{"compound": "dried amorphous SiO2, with strained, exposed Si and 1.4 free OH per nm²", "system": "Si atom (bonded to 3 O and C) of intact adsorbed SiPh(OMe)3, coverage 0.69 per nm²", "method": "r2SCAN+rVV10", "remark": "one small patch, and a learned potential made the glass; the surface is metastable, as it has a lower form; at best metastable, as a reacted form is lower", "smallest bonded Si–O distance [Å]": 1.60, "length of the longest silicon–oxygen bond [Å]": 1.73, "length of the Si–C bond [Å]": 1.84, "height h above the top non-H atom of the adsorbate-free slab [Å]": 1.2}